Calculations on the initial uptake of RuO4 after the inhibitor trimethoxy(propyl)silane (100 Pa; a layer with a one-molecule gap in each cell wherever it stays) on bare TiN(100) against amorphous SiO<sub>2</sub> terminated by 4.1 OH per nm² (p<sub>precursor</sub> = 10 Pa) with transition-state theory on optB88-vdW//r2SCAN+rVV10 (no better than guessing on published processes) (remark: r2SCAN+rVV10 missed its lab check on sticking probabilities; first steps on ideal surfaces, not a film's selectivity; one patch of a glass that a learned potential made; the limits are for a further step that takes 1 s or no time; the slab has a lower form; this approach missed its lab check on selectivity; uptake on TiN(100) may be too high) yield a lower bound of log10 of the TiN(100)-to-SiO<sub>2</sub> uptake-rate ratio at 150 °C of 10.1 and a log10(r_TiN(100)/r_SiO<sub>2</sub>) upper bound (150 °C) of 22.2.